Calculated properties

Q: What does PET-MAD-S 1.6 (machine-learned potential) give for a neutral Te vacancy (site 3 of 3) in SnGe2Te3 (Cm) (24-atom cell, from the pure elements)?
A: The defect formation energy is 2.08 eV.

When MoP (P-6m2) is measured, a = 3.23, c = 3.207 Å (WC type, hexagonal) and the density is 7.34 g/cm³.
Task: estimate the GGA-PBEsol result for WC-type MoP.
Answer: lattice constant a 3.211 Å, lattice constant c 3.173 Å, density 7.440 g/cm³, mean distance to the nearest neighbour 2.440 Å and shortest distance between two atoms 2.440 Å

Task: estimate the PET-OMAD-S+D3(BJ) (machine-learned potential) result for WSSe (R3m, rhombohedral).
Answer: volume 17.6 Å³/atom

Task: estimate the LDA result for the (100) surface of In5PAs4 (I-4m2) (6.4 Å film) (remark: doubtful: it includes the strain energy of another functional's geometry).
Answer: surface energy 0.70 J/m2